Relaxed structures from a DFT study of Cr on Si's site at the C core of the basal 30° Shockley partial in SiC (P63mc)

They can include metastable forms and reference structures, such as a clean host or a free molecule. Learned potentials proposed many of the starting structures, and made any amorphous part.

The defect in the dipole's cell (C448CrSi447, charge +2, net moment 2 μB), relaxed in r2SCAN:
896
Lattice="19.1785 -20.1684 -0.681 18.2296 20.1684 0.7312 0 0 12.3107" pbc="T T T"
C 20.71 -0.311 0.016
Si 11.866 0.275 0.04
Si 20.818 -2.2 0.136
C 15.393 -0.33 0.085
C 17.27 -17.956 0.187
Si 20.832 -17.329 0.193
C 20.887 -15.44 0.247
C 20.898 -5.352 0.243
Si 19.106 -4.729 0.229
C 19.053 -2.833 0.159
C 24.436 -2.798 0.189
Si 15.494 -2.219 0.191
Si 26.213 -2.15 0.208
C 15.553 -15.433 0.282
Si 19.113 -14.806 0.257
C 19.141 -12.912 0.289
C 24.502 -12.925 0.314
Si 15.586 -12.286 0.323
Si 20.925 -12.287 0.29
C 15.593 -10.402 0.323
C 20.932 -10.396 0.302
Si 17.37 -9.771 0.301
Si 22.714 -9.762 0.323
C 17.363 -7.878 0.284
C 22.707 -7.86 0.318
Si 15.584 -7.261 0.297
Si 20.918 -7.244 0.284
C 15.563 -5.374 0.27
Si 13.784 -4.757 0.309
Si 24.473 -4.699 0.28
C 13.742 -2.861 0.272
Si 10.247 -2.334 0.332
C 13.806 -12.902 0.362
C 10.258 -10.39 0.426
C 26.288 -10.403 0.384
Si 12.038 -9.774 0.374
C 12.034 -7.892 0.354
Si 10.255 -7.289 0.415
Si 26.285 -7.215 0.392
C 10.251 -5.414 0.418
C 26.281 -5.3 0.359
Si 28.071 -9.769 0.451
C 28.067 -7.856 0.475
Si 8.481 -4.798 0.495
Si 29.895 -4.703 0.538
C 8.487 -2.91 0.535
C 31.673 -5.349 0.592
C 29.937 -2.8 0.595
Si 4.997 -2.222 0.648
Cr 8.683 0.238 0.604
C 3.221 -2.843 0.664
Si 31.754 -2.194 0.682
C 5.075 -0.326 0.747
C 31.876 -0.297 0.827
Si 3.318 0.317 0.774
Si 35.42 0.323 0.832
Si 30.148 0.353 0.895
C 3.425 2.205 0.872
Si 7.032 2.793 0.938
C 8.85 2.127 1.023
C 30.204 2.245 1.02
Si 33.742 2.849 0.956
C 7.09 4.686 0.998
Si 5.299 5.342 0.965
Si 7.112 7.862 1.041
Si 28.488 2.975 1.142
Si 10.701 5.299 1.127
Si 32.02 5.379 1.066
C 10.69 7.21 1.125
C 28.489 4.824 1.163
Si 26.709 5.425 1.243
C 26.709 7.298 1.233
Si 12.474 7.854 1.207
Si 28.488 7.907 1.172
C 12.465 9.754 1.215
Si 24.926 10.399 1.227
C 24.929 12.281 1.222
Si 12.473 12.922 1.246
C 24.997 2.256 1.323
C 12.498 4.684 1.26
C 23.182 4.755 1.325
Si 16.079 5.352 1.329
Si 21.403 5.376 1.345
C 16.053 7.247 1.284
C 21.384 7.266 1.311
Si 17.829 7.878 1.305
Si 23.153 7.899 1.285
C 17.818 9.767 1.292
C 23.15 9.778 1.266
Si 14.25 10.39 1.261
Si 19.597 10.4 1.292
C 14.253 12.292 1.28
C 19.604 12.294 1.298
Si 17.827 12.915 1.307
Si 23.158 12.907 1.269
C 17.853 14.806 1.337
C 23.174 14.793 1.3
Si 16.081 15.438 1.335
Si 21.409 15.431 1.335
C 14.34 2.19 1.424
C 19.707 2.217 1.432
Si 12.53 2.791 1.359
Si 17.918 2.839 1.429
Si 23.218 2.87 1.377
C 17.866 4.727 1.36
C 16.131 17.335 1.395
Si 17.922 17.964 1.413
C 23.347 -0.297 1.536
Si 19.808 0.322 1.539
Si 25.068 0.362 1.454
C 18.001 19.86 1.491
C 18.06 -0.321 1.576
Si 14.451 0.3 1.596
C 19.93 -17.958 1.718
Si 18.166 -17.326 1.735
C 16.394 -2.845 1.73
C 21.732 -2.821 1.697
Si 18.152 -2.21 1.686
Si 23.501 -2.184 1.694
C 12.648 -0.351 1.682
C 18.215 -15.438 1.79
Si 16.448 -14.802 1.821
Si 21.789 -14.81 1.796
C 21.818 -12.914 1.827
Si 18.252 -12.287 1.833
C 18.26 -10.4 1.838
Si 20.039 -9.766 1.838
C 14.695 -7.879 1.845
C 20.031 -7.87 1.824
Si 18.248 -7.252 1.816
C 18.226 -5.363 1.78
C 23.583 -5.333 1.82
Si 16.443 -4.739 1.791
Si 21.782 -4.718 1.776
C 27.204 -2.725 1.821
Si 12.83 -2.236 1.802
C 16.471 -12.911 1.852
Si 12.925 -12.273 1.912
Si 23.605 -12.291 1.851
C 12.928 -10.397 1.905
C 23.61 -10.395 1.869
Si 14.704 -9.77 1.865
Si 25.394 -9.76 1.914
C 25.388 -7.848 1.92
Si 12.915 -7.267 1.881
Si 23.597 -7.231 1.861
C 12.895 -5.378 1.864
Si 11.116 -4.762 1.941
Si 27.19 -4.663 1.904
C 11.066 -2.827 1.944
Si 9.365 -9.774 1.974
C 9.363 -7.898 1.96
Si 7.589 -7.279 2.021
Si 28.966 -7.227 2.032
C 7.598 -5.4 2.044
C 28.976 -5.318 2.047
Si 5.838 -4.752 2.104
Si 7.664 -2.27 2.12
Si 29.044 -2.171 2.132
Si 32.582 -4.724 2.155
C 5.876 -2.851 2.162
C 32.631 -2.824 2.22
Si 2.346 -2.208 2.214
C 7.798 -0.367 2.229
Si 34.433 -2.201 2.261
C 2.42 -0.312 2.291
Si 0.664 0.321 2.313
Si 5.999 0.303 2.284
C 29.253 -0.29 2.427
C 34.519 -0.305 2.359
Si 32.765 0.332 2.392
Si 27.622 0.551 2.409
C 6.12 2.182 2.448
Si 4.335 2.829 2.431
C 32.846 2.22 2.49
C 4.393 4.717 2.487
Si 31.1 2.868 2.56
C 9.794 4.652 2.633
C 31.126 4.752 2.611
Si 8.001 5.313 2.563
C 8.008 7.222 2.585
C 27.614 2.364 2.703
Si 9.803 2.743 2.651
Si 29.373 5.421 2.693
C 29.377 7.296 2.702
Si 9.793 7.851 2.654
C 9.788 9.755 2.679
Si 11.57 10.392 2.745
Si 25.844 2.927 2.831
C 25.827 4.793 2.801
Si 13.399 5.332 2.802
Si 24.052 5.401 2.848
C 13.376 7.232 2.761
C 24.044 7.284 2.822
Si 15.156 7.868 2.811
Si 20.493 7.887 2.847
Si 25.817 7.906 2.778
C 15.144 9.76 2.806
C 20.486 9.772 2.83
C 25.816 9.778 2.758
Si 16.926 10.395 2.828
Si 22.262 10.403 2.809
C 11.57 12.301 2.77
C 16.932 12.292 2.841
C 22.268 12.292 2.81
Si 15.153 12.915 2.828
Si 20.495 12.915 2.838
C 11.614 2.139 2.902
C 22.358 2.231 2.936
C 15.192 4.714 2.868
C 20.528 4.737 2.896
Si 18.745 5.363 2.892
C 18.722 7.256 2.851
C 15.178 14.809 2.859
C 20.517 14.803 2.868
Si 18.748 15.436 2.885
C 18.795 17.331 2.942
C 26.055 -0.25 3.011
C 17.038 2.207 2.977
Si 15.242 2.826 2.952
Si 20.575 2.85 2.956
C 15.4 -0.333 3.128
C 20.704 -0.311 3.098
Si 17.15 0.312 3.088
Si 22.448 0.338 3.055
C 19.052 -2.833 3.239
Si 20.816 -2.199 3.216
C 17.27 -17.956 3.265
Si 20.833 -17.329 3.27
C 20.887 -15.44 3.325
Si 19.113 -14.806 3.335
C 15.564 -5.375 3.344
C 20.897 -5.352 3.322
Si 19.105 -4.729 3.308
C 13.742 -2.865 3.328
C 24.449 -2.787 3.266
Si 15.493 -2.222 3.256
Si 26.234 -2.13 3.289
Si 11.793 0.258 3.293
C 15.553 -15.433 3.359
C 13.807 -12.902 3.44
C 19.141 -12.912 3.366
C 24.5 -12.921 3.391
Si 15.587 -12.286 3.399
Si 20.925 -12.287 3.368
C 15.593 -10.402 3.398
C 20.932 -10.396 3.379
Si 17.37 -9.771 3.378
Si 22.714 -9.762 3.401
C 12.034 -7.892 3.431
C 17.363 -7.878 3.36
C 22.706 -7.861 3.396
Si 15.584 -7.261 3.375
Si 20.918 -7.244 3.362
C 26.283 -5.3 3.435
Si 13.785 -4.758 3.381
Si 24.478 -4.693 3.357
C 10.257 -10.389 3.504
C 26.288 -10.403 3.462
Si 12.038 -9.774 3.45
Si 28.071 -9.768 3.528
Si 10.254 -7.288 3.484
Si 26.285 -7.215 3.469
C 10.249 -5.414 3.489
C 28.068 -7.855 3.552
Si 8.478 -4.794 3.584
Si 29.894 -4.703 3.62
C 8.476 -2.916 3.645
Si 10.231 -2.317 3.594
C 31.672 -5.349 3.671
C 3.22 -2.842 3.736
C 29.933 -2.799 3.682
Si 4.996 -2.22 3.721
Si 31.749 -2.19 3.765
C 5.075 -0.324 3.798
Si 3.32 0.317 3.836
C 31.855 -0.292 3.918
Si 8.598 0.277 3.864
Si 35.423 0.323 3.91
C 3.425 2.205 3.948
Si 30.109 0.363 3.99
Si 7.033 2.812 4.028
Si 33.743 2.849 4.033
Si 5.298 5.348 4.043
C 8.811 2.145 4.094
C 30.206 2.244 4.102
C 7.082 4.698 4.077
Si 32.021 5.378 4.144
Si 7.111 7.863 4.119
C 10.219 -0.506 4.153
Si 28.483 2.936 4.227
C 28.486 4.803 4.244
Si 10.705 5.305 4.205
C 10.692 7.215 4.202
Si 28.487 7.909 4.25
C 12.506 4.691 4.332
Si 26.711 5.419 4.321
C 26.71 7.295 4.31
Si 12.475 7.855 4.284
C 12.466 9.755 4.293
C 23.15 9.778 4.343
Si 14.25 10.391 4.339
Si 24.926 10.401 4.304
C 24.929 12.283 4.299
Si 12.473 12.922 4.323
Si 23.158 12.909 4.344
C 24.999 2.264 4.397
Si 12.546 2.801 4.431
C 17.865 4.726 4.438
C 23.182 4.755 4.403
Si 16.078 5.351 4.407
Si 21.403 5.376 4.422
C 16.052 7.246 4.362
C 21.384 7.267 4.388
Si 17.828 7.878 4.383
Si 23.153 7.899 4.363
C 17.818 9.767 4.37
Si 19.597 10.4 4.37
C 14.253 12.292 4.358
C 19.604 12.294 4.376
Si 17.828 12.915 4.385
C 17.853 14.806 4.415
C 23.175 14.795 4.372
Si 16.082 15.438 4.413
Si 21.409 15.432 4.41
Si 25.109 0.379 4.514
C 14.361 2.192 4.496
C 19.705 2.216 4.51
Si 17.916 2.837 4.507
Si 23.219 2.871 4.453
C 16.132 17.334 4.472
Si 17.922 17.964 4.492
C 23.37 -0.288 4.602
Si 19.798 0.321 4.618
C 18.002 19.86 4.571
C 12.848 -0.365 4.745
C 18.042 -0.319 4.655
Si 14.54 0.299 4.661
C 19.933 -17.959 4.795
Si 18.168 -17.327 4.813
C 16.384 -2.841 4.808
C 21.736 -2.819 4.773
Si 18.145 -2.209 4.764
Si 23.506 -2.177 4.767
C 18.216 -15.438 4.868
Si 16.448 -14.802 4.899
Si 21.788 -14.808 4.874
C 16.471 -12.911 4.93
C 21.817 -12.912 4.905
Si 18.252 -12.287 4.91
Si 23.605 -12.291 4.929
C 18.26 -10.4 4.916
C 23.61 -10.395 4.947
Si 14.709 -9.776 4.943
Si 20.039 -9.766 4.915
C 14.706 -7.893 4.923
C 20.03 -7.87 4.902
Si 18.247 -7.252 4.894
Si 23.598 -7.231 4.937
C 12.929 -5.418 4.941
C 18.223 -5.362 4.858
C 23.583 -5.334 4.895
Si 16.438 -4.737 4.869
Si 21.784 -4.717 4.853
C 27.197 -2.732 4.901
Si 12.877 -2.261 4.877
Si 12.926 -12.272 4.989
C 12.929 -10.396 4.982
Si 25.394 -9.76 4.991
C 9.365 -7.89 5.038
C 25.389 -7.847 4.997
Si 12.932 -7.286 4.959
Si 11.157 -4.838 5.015
Si 27.189 -4.664 4.982
C 11.169 -3.007 5.015
Si 9.366 -9.77 5.052
Si 7.588 -7.279 5.1
Si 28.966 -7.228 5.11
C 7.59 -5.404 5.123
C 28.974 -5.321 5.125
Si 5.828 -4.756 5.182
Si 32.584 -4.725 5.232
C 5.844 -2.867 5.241
Si 7.601 -2.252 5.199
Si 29.022 -2.157 5.213
C 32.635 -2.826 5.296
Si 2.353 -2.208 5.292
Si 34.434 -2.201 5.337
C 7.611 -0.356 5.303
C 2.436 -0.312 5.37
C 34.524 -0.306 5.434
Si 0.672 0.32 5.391
Si 5.925 0.308 5.372
C 29.162 -0.263 5.495
Si 32.774 0.334 5.462
C 6.1 2.191 5.526
Si 4.33 2.837 5.51
C 32.849 2.222 5.567
Si 31.102 2.87 5.635
C 4.388 4.723 5.565
Si 8.003 5.315 5.638
Si 9.806 2.749 5.697
C 9.798 4.656 5.706
C 31.127 4.753 5.688
C 8.009 7.224 5.663
Si 9.794 7.852 5.732
C 27.592 2.367 5.78
Si 29.374 5.424 5.763
C 13.375 7.231 5.84
C 29.377 7.297 5.777
C 9.788 9.756 5.757
C 25.817 9.78 5.835
Si 11.571 10.393 5.823
C 11.57 12.301 5.848
C 10.245 -0.513 5.9
Si 25.832 2.933 5.908
C 15.191 4.714 5.95
C 25.823 4.798 5.881
Si 13.397 5.33 5.883
Si 24.049 5.404 5.925
C 18.722 7.256 5.928
C 24.043 7.285 5.9
Si 15.155 7.867 5.889
Si 20.494 7.887 5.925
Si 25.817 7.907 5.855
C 15.144 9.76 5.884
C 20.487 9.772 5.907
Si 16.926 10.395 5.906
Si 22.262 10.404 5.887
C 16.932 12.292 5.919
C 22.269 12.294 5.887
Si 15.154 12.915 5.906
Si 20.495 12.916 5.915
C 15.179 14.808 5.936
C 20.519 14.804 5.946
C 11.64 2.156 5.956
C 22.36 2.231 6.013
Si 15.24 2.826 6.032
Si 20.577 2.85 6.033
C 20.529 4.737 5.973
Si 18.746 5.363 5.969
Si 18.75 15.437 5.963
C 18.798 17.332 6.02
C 25.968 -0.282 6.078
Si 22.455 0.338 6.124
Si 27.604 0.554 6.081
C 17.037 2.207 6.06
C 15.398 -0.329 6.239
C 20.709 -0.311 6.171
Si 11.873 0.268 6.196
Si 17.149 0.313 6.187
C 17.27 -17.956 6.343
Si 20.833 -17.329 6.349
C 19.053 -2.832 6.314
C 24.436 -2.798 6.345
Si 15.495 -2.219 6.346
Si 20.818 -2.199 6.291
C 15.553 -15.433 6.437
C 20.887 -15.441 6.403
Si 19.113 -14.806 6.413
C 19.141 -12.912 6.444
Si 20.925 -12.287 6.446
C 17.363 -7.878 6.439
Si 20.919 -7.244 6.439
C 15.564 -5.375 6.425
C 20.898 -5.352 6.398
Si 19.106 -4.728 6.384
Si 24.473 -4.699 6.435
C 13.745 -2.863 6.425
Si 26.213 -2.15 6.364
C 13.806 -12.902 6.517
C 24.502 -12.925 6.469
Si 15.586 -12.286 6.478
C 15.593 -10.402 6.479
C 20.932 -10.396 6.457
C 26.288 -10.403 6.54
Si 12.038 -9.774 6.529
Si 17.37 -9.771 6.456
Si 22.714 -9.762 6.479
C 12.034 -7.892 6.509
C 22.707 -7.86 6.473
Si 15.584 -7.261 6.452
Si 26.285 -7.215 6.547
C 26.281 -5.3 6.514
Si 13.785 -4.757 6.463
Si 10.252 -2.32 6.487
C 10.258 -10.39 6.581
Si 28.071 -9.769 6.606
C 28.067 -7.855 6.631
Si 10.254 -7.287 6.57
C 10.25 -5.413 6.573
Si 8.48 -4.787 6.648
C 31.673 -5.349 6.748
Si 29.895 -4.703 6.694
C 8.488 -2.905 6.688
Si 8.671 0.253 6.748
C 3.22 -2.843 6.819
C 29.937 -2.8 6.75
Si 4.997 -2.221 6.804
Si 31.754 -2.194 6.838
C 5.072 -0.326 6.906
Si 3.322 0.315 6.932
C 31.876 -0.297 6.983
Si 35.421 0.323 6.988
C 3.425 2.204 7.028
Si 30.148 0.353 7.051
C 8.848 2.117 7.148
Si 7.049 2.793 7.094
Si 33.743 2.849 7.111
Si 5.302 5.342 7.119
C 30.204 2.245 7.175
C 7.09 4.687 7.152
Si 32.021 5.378 7.222
Si 7.111 7.863 7.196
Si 28.488 2.974 7.298
C 28.489 4.824 7.318
Si 10.701 5.301 7.281
C 10.691 7.213 7.281
Si 28.488 7.907 7.327
C 12.499 4.685 7.415
Si 26.709 5.425 7.398
C 16.053 7.247 7.44
C 26.709 7.298 7.388
Si 12.474 7.855 7.362
Si 23.153 7.899 7.441
C 12.465 9.755 7.371
C 17.818 9.767 7.447
C 23.15 9.778 7.421
Si 14.25 10.391 7.416
Si 19.597 10.4 7.447
Si 24.926 10.4 7.382
C 14.253 12.292 7.435
C 24.929 12.281 7.376
Si 12.473 12.922 7.401
Si 23.158 12.908 7.424
C 24.997 2.256 7.478
Si 12.53 2.79 7.508
Si 23.218 2.87 7.533
C 17.866 4.727 7.516
C 23.182 4.755 7.481
Si 16.079 5.352 7.485
Si 21.403 5.376 7.5
C 21.384 7.266 7.466
Si 17.829 7.878 7.46
C 19.604 12.294 7.454
Si 17.828 12.916 7.462
C 17.853 14.806 7.492
C 23.174 14.793 7.454
Si 16.081 15.438 7.491
Si 21.409 15.431 7.49
Si 25.068 0.362 7.609
C 14.343 2.19 7.578
C 19.708 2.217 7.587
Si 17.919 2.839 7.585
C 16.132 17.335 7.55
Si 17.922 17.964 7.569
C 18.002 19.86 7.648
C 18.061 -0.321 7.732
C 23.347 -0.297 7.691
Si 19.808 0.322 7.695
Si 18.152 -2.21 7.842
Si 23.501 -2.184 7.849
C 12.67 -0.353 7.838
Si 14.46 0.3 7.751
C 19.931 -17.958 7.873
Si 18.167 -17.327 7.891
C 18.216 -15.438 7.946
C 18.227 -5.363 7.935
Si 16.443 -4.739 7.946
Si 21.782 -4.718 7.932
C 16.395 -2.845 7.886
C 21.732 -2.821 7.853
Si 16.448 -14.803 7.976
Si 21.791 -14.812 7.951
C 16.471 -12.912 8.008
C 21.819 -12.915 7.983
Si 18.253 -12.288 7.988
Si 23.606 -12.292 8.005
C 18.26 -10.4 7.994
C 23.61 -10.395 8.024
Si 14.704 -9.771 8.02
Si 20.039 -9.766 7.993
C 14.696 -7.88 8.001
C 20.031 -7.87 7.98
Si 12.916 -7.268 8.036
Si 18.249 -7.252 7.971
Si 23.597 -7.231 8.017
C 12.897 -5.38 8.019
C 23.582 -5.333 7.976
C 27.204 -2.725 7.976
Si 12.835 -2.238 7.955
Si 12.925 -12.273 8.067
C 12.928 -10.397 8.06
Si 9.365 -9.775 8.129
Si 25.393 -9.76 8.069
C 9.363 -7.898 8.115
C 25.388 -7.848 8.075
Si 11.119 -4.764 8.093
Si 27.19 -4.663 8.06
C 11.073 -2.837 8.096
Si 7.59 -7.279 8.175
Si 28.966 -7.227 8.187
C 7.598 -5.402 8.197
C 28.976 -5.318 8.202
Si 5.838 -4.752 8.258
Si 32.582 -4.724 8.31
C 5.878 -2.855 8.318
Si 7.665 -2.262 8.268
Si 29.044 -2.171 8.287
C 32.631 -2.824 8.376
Si 2.348 -2.208 8.369
Si 34.433 -2.201 8.416
C 7.825 -0.366 8.351
Si 6.023 0.292 8.431
C 2.424 -0.313 8.45
C 34.519 -0.305 8.514
Si 0.667 0.321 8.47
Si 32.765 0.332 8.547
C 29.253 -0.29 8.583
Si 27.622 0.551 8.564
C 6.126 2.176 8.601
C 32.846 2.22 8.645
Si 4.342 2.824 8.583
C 4.394 4.715 8.642
Si 31.1 2.868 8.715
Si 8.001 5.313 8.715
C 8.008 7.222 8.741
Si 9.785 2.733 8.772
C 9.791 4.646 8.784
C 31.126 4.752 8.766
Si 29.373 5.421 8.848
Si 9.793 7.85 8.81
C 9.788 9.755 8.835
C 27.614 2.364 8.859
C 13.376 7.231 8.917
C 29.377 7.296 8.858
Si 25.817 7.906 8.933
C 25.816 9.778 8.913
Si 11.57 10.392 8.9
C 11.57 12.301 8.925
C 11.608 2.135 9.049
Si 25.844 2.927 8.986
C 15.191 4.714 9.025
C 25.827 4.793 8.956
Si 13.397 5.332 8.956
Si 18.746 5.363 9.047
Si 24.052 5.401 9.003
C 18.722 7.256 9.006
C 24.044 7.284 8.977
Si 15.156 7.868 8.967
Si 20.493 7.887 9.002
C 15.144 9.76 8.962
C 20.486 9.772 8.985
Si 16.926 10.395 8.984
Si 22.262 10.403 8.964
C 16.932 12.292 8.996
C 22.268 12.292 8.965
Si 15.153 12.915 8.984
Si 20.495 12.915 8.993
C 15.178 14.809 9.014
C 20.517 14.803 9.024
Si 18.749 15.436 9.041
C 17.038 2.207 9.133
C 22.358 2.231 9.092
Si 15.241 2.826 9.106
Si 20.575 2.85 9.112
C 20.528 4.737 9.051
C 18.796 17.331 9.098
C 26.055 -0.25 9.167
Si 17.151 0.312 9.246
Si 22.448 0.338 9.211
C 15.403 -0.334 9.286
C 20.704 -0.311 9.254
C 17.27 -17.956 9.42
Si 20.835 -17.33 9.424
C 19.052 -2.833 9.395
C 24.449 -2.787 9.421
Si 15.495 -2.223 9.412
Si 20.816 -2.199 9.371
Si 26.234 -2.13 9.444
Si 11.805 0.257 9.423
C 15.553 -15.433 9.514
C 20.888 -15.441 9.48
Si 19.114 -14.807 9.49
C 19.141 -12.912 9.522
C 24.5 -12.923 9.547
Si 20.925 -12.288 9.523
C 20.932 -10.397 9.535
Si 17.37 -9.771 9.533
C 17.363 -7.878 9.515
Si 15.585 -7.261 9.53
Si 20.918 -7.244 9.518
C 15.565 -5.375 9.5
C 20.897 -5.352 9.477
Si 13.786 -4.76 9.536
Si 19.105 -4.729 9.463
Si 24.478 -4.693 9.512
C 13.744 -2.867 9.484
C 13.807 -12.902 9.595
Si 15.587 -12.286 9.554
C 15.593 -10.403 9.553
C 26.288 -10.403 9.618
Si 12.038 -9.775 9.605
Si 22.714 -9.763 9.556
C 12.035 -7.893 9.587
C 22.706 -7.861 9.551
Si 10.255 -7.29 9.638
Si 26.285 -7.215 9.624
C 10.251 -5.417 9.643
C 26.283 -5.301 9.591
C 10.257 -10.389 9.659
Si 28.071 -9.769 9.683
C 28.067 -7.856 9.708
Si 8.479 -4.801 9.733
Si 10.241 -2.331 9.733
C 31.672 -5.349 9.826
Si 29.894 -4.703 9.775
C 8.482 -2.924 9.793
C 29.933 -2.8 9.837
C 3.222 -2.842 9.891
Si 5.001 -2.224 9.873
Si 31.749 -2.19 9.921
C 5.095 -0.326 9.954
Si 3.329 0.315 9.993
Si 8.608 0.272 9.975
C 31.854 -0.292 10.074
Si 35.422 0.323 10.065
Si 30.109 0.362 10.145
C 3.429 2.203 10.103
C 8.813 2.136 10.242
Si 7.034 2.809 10.175
Si 33.743 2.849 10.188
C 7.083 4.695 10.231
Si 5.298 5.346 10.197
C 10.228 -0.514 10.285
C 30.206 2.244 10.257
Si 32.021 5.378 10.299
Si 7.111 7.862 10.274
Si 28.483 2.936 10.383
C 28.486 4.803 10.399
Si 10.7 5.295 10.354
C 10.69 7.208 10.359
Si 12.474 7.852 10.44
Si 28.487 7.908 10.405
C 12.465 9.753 10.449
C 12.502 4.687 10.487
Si 26.711 5.419 10.476
C 16.052 7.246 10.518
C 21.384 7.267 10.543
C 26.71 7.295 10.466
Si 17.828 7.878 10.538
Si 23.153 7.899 10.518
C 17.818 9.766 10.525
C 23.15 9.778 10.498
Si 14.249 10.39 10.494
Si 19.597 10.4 10.525
Si 24.926 10.4 10.459
C 14.253 12.292 10.513
C 19.604 12.294 10.532
C 24.93 12.282 10.453
Si 12.473 12.922 10.479
Si 17.828 12.915 10.54
Si 23.158 12.907 10.499
C 23.175 14.792 10.526
C 24.999 2.264 10.552
Si 12.541 2.799 10.578
Si 23.22 2.871 10.608
C 17.865 4.726 10.594
C 23.183 4.756 10.558
Si 16.077 5.35 10.562
Si 21.403 5.376 10.578
C 17.853 14.806 10.57
Si 16.082 15.438 10.568
Si 21.409 15.431 10.566
C 16.132 17.334 10.628
Si 17.923 17.964 10.647
Si 25.109 0.379 10.669
C 14.356 2.191 10.651
C 19.704 2.216 10.666
Si 17.915 2.837 10.663
C 18.002 19.86 10.727
C 18.042 -0.319 10.813
C 23.37 -0.288 10.757
Si 14.537 0.299 10.816
Si 19.798 0.321 10.774
C 21.736 -2.819 10.928
Si 18.145 -2.209 10.92
Si 23.506 -2.177 10.923
C 12.839 -0.367 10.898
C 19.934 -17.959 10.95
Si 18.168 -17.327 10.968
C 18.216 -15.439 11.024
Si 21.788 -14.808 11.03
Si 18.247 -7.252 11.049
C 18.223 -5.363 11.013
Si 16.438 -4.738 11.025
Si 21.784 -4.717 11.008
C 16.384 -2.842 10.965
Si 12.879 -2.264 11.031
Si 16.448 -14.803 11.054
C 16.471 -12.911 11.086
C 21.818 -12.912 11.061
Si 12.926 -12.273 11.144
Si 18.252 -12.288 11.066
Si 23.605 -12.292 11.084
C 12.929 -10.396 11.138
C 18.26 -10.4 11.072
C 23.61 -10.395 11.102
Si 14.709 -9.776 11.098
Si 20.039 -9.767 11.071
Si 25.394 -9.76 11.147
C 14.707 -7.893 11.078
C 20.03 -7.87 11.058
Si 12.932 -7.288 11.114
Si 23.598 -7.231 11.093
C 12.929 -5.418 11.097
C 23.584 -5.334 11.051
Si 27.189 -4.665 11.138
C 27.197 -2.732 11.057
Si 9.366 -9.771 11.207
C 9.366 -7.891 11.194
C 25.389 -7.848 11.153
Si 11.156 -4.844 11.17
C 11.169 -3.009 11.169
Si 7.589 -7.281 11.254
Si 28.966 -7.228 11.265
C 7.591 -5.405 11.278
C 28.974 -5.321 11.281
Si 5.826 -4.763 11.336
Si 7.606 -2.286 11.343
Si 32.583 -4.725 11.387
C 5.843 -2.872 11.396
Si 2.354 -2.208 11.446
Si 29.022 -2.158 11.368
C 7.626 -0.391 11.438
C 32.635 -2.826 11.451
Si 34.434 -2.202 11.492
C 2.438 -0.312 11.524
Si 0.673 0.32 11.545
Si 5.929 0.318 11.534
C 29.162 -0.263 11.65
C 34.523 -0.306 11.589
Si 32.773 0.334 11.617
C 6.103 2.191 11.68
C 32.849 2.222 11.722
Si 4.327 2.837 11.664
C 4.389 4.722 11.72
Si 9.805 2.732 11.839
Si 31.102 2.87 11.79
C 31.127 4.753 11.843
Si 8 5.312 11.792
C 8.008 7.221 11.819
C 10.23 -0.533 11.943
C 27.592 2.367 11.935
C 9.793 4.644 11.865
Si 29.374 5.424 11.918
C 29.377 7.296 11.932
Si 9.793 7.849 11.887
C 9.788 9.754 11.912
C 25.823 4.798 12.036
Si 13.395 5.328 12.037
C 13.375 7.229 11.995
Si 15.155 7.866 12.044
Si 25.817 7.907 12.01
C 15.144 9.759 12.039
C 25.817 9.78 11.991
Si 11.57 10.392 11.978
Si 22.262 10.404 12.042
C 11.57 12.3 12.003
C 22.269 12.293 12.043
C 11.637 2.154 12.113
Si 25.832 2.933 12.063
C 15.19 4.713 12.105
C 20.529 4.737 12.128
Si 18.746 5.363 12.124
Si 24.049 5.404 12.081
C 18.722 7.256 12.084
C 24.043 7.285 12.055
Si 20.494 7.887 12.08
C 20.487 9.772 12.063
Si 16.926 10.395 12.061
C 16.932 12.292 12.074
Si 15.153 12.915 12.062
Si 20.496 12.916 12.071
C 15.179 14.808 12.091
C 20.519 14.804 12.101
Si 18.75 15.437 12.118
C 25.968 -0.282 12.233
Si 27.604 0.554 12.236
C 17.035 2.207 12.215
C 22.36 2.231 12.168
Si 15.237 2.825 12.187
Si 20.577 2.85 12.189
C 18.799 17.332 12.176
Si 17.146 0.313 12.343
Si 22.456 0.338 12.279
